Crystal  Space group  System  Method  Remark  Result
ordered In0.2Al0.8As0.2P0.8  Imm2  -  r²SCAN+D3(BJ)  -  hole mass (harmonic mean over directions) 0.428 m_e
Ba2BiNbO6  I4/m  Nb(Bi)^{0}, 40 atoms/cell  DFT-PBEsol  doubtful: the moment doesn't fit the electron count, so bands are partly filled on this k-mesh  net spin moment of the cell 1.778 μB; largest spin moment on one atom 0.518 μB
TiNbSi  P31m  Mg(Ti), 1/9 substitution  rev-vdW-DF2  -  density of states within about 0.4 eV of the Fermi level 0.590 states/eV per atom
AcOBr  P4/nmm  (100) surface, 10.7 Å film  DFT-PBEsol  -  ionization energy 5.31 eV